Calculated properties

Within r2SCAN meta-GGA, vanadium (V, which isn't a vacancy) on Si's site next to interstitial C in 4H-SiC [P63mc] (4H polytype, charge +2, Cs symmetry, atom: the defect's C, with 2 C and 1 V as neighbours) (remark: further local modes may be missing) is found to have a single-atom (Einstein) wavenumber (stiffest axis, with all other atoms held) of 1125 cm-1, a single-atom (Einstein) wavenumber (middle axis, with all other atoms held) of 748 cm-1 and a single-atom (Einstein) wavenumber (softest axis, with all other atoms held) of 403 cm-1.

The S–Y complex (S_O–Y_Hf) in m-HfO2 (charge +3, at a 3-fold site of O, C1 symmetry, atom: the defect's S, with 3 O, 3 Hf and 1 Y as neighbours) was studied in PBEsol at r2SCAN's lattice (remark: the structure may be metastable in r2SCAN; may depend on the cell's size and k-points), where its single-atom (Einstein) wavenumber (stiffest axis, with all other atoms held) equals 480 cm-1.